DFT results

Formula & Symmetry & Theory & Formation energy per atom [eV per atom] \\
\hline
Cu5 Si3 & P2$_{1}$/m & DFT-r2SCAN & 0.00 \\